## single Co impurity atom in densified SiO2 glass, charge state q = +1, lowest-energy site per supercell, averaged over supercells
DFT-r2SCAN results
remark: this method missed its lab check; the glass is a bond-switching model
distance from Co to its nearest neighbor: 2.17 angstrom

## single Co interstitial in silicon-rich amorphous SiN:H with 13% H content, charge state q = +3, lowest-energy site per supercell, averaged over supercells
DFT-r2SCAN results
remark: this method missed its lab check; the glass is a bond-switching model; charge or spin leaves the guest in some cells; an electronic state is unsure
distance from Co to its nearest neighbor: 1.66 angstrom